DFT results

Within r²SCAN+rVV10, Ga8O18B4 (space group Cm) is found to have an average volume per atom of 11 Å3/atom.